DFT results

Si with 3 Si atom(s) removed and 1 Ga atom(s) added (configuration 998627) by r2SCAN -> energy from the start -0.62 eV